compound & case & theory & remark & q$_{Bader}$(C) with the core hole (hole charge included) [e] & ΔN$_{Bader}$ of the adsorbate (core-hole state minus ground state, overestimates charge transfer) \\
\hline
dried amorphous SiO2, with strained, exposed Si and 1.4 free OH per nm² & C atom (bonded to H, O and C) of intact adsorbed butanal, coverage 0.69 per nm² & r²SCAN on r²SCAN+rVV10 geometries & one small patch, and a learned potential made the glass; the surface is metastable, as it has a lower form; at best metastable, as a reacted form is lower; less sure, as electrons probably drifted into a level that the hole pulls down & -0.14 & 0.58 \\